At the MS-PBEl level, TiSnPtS4Se2 [Cm] (remark: doubtful: it includes the strain energy of another functional's geometry) shows an excess enthalpy over a mechanical mixture of Cm Sn2PtS4Se2 and Cm Ti2PtS4Se2 of 14.56 meV/atom.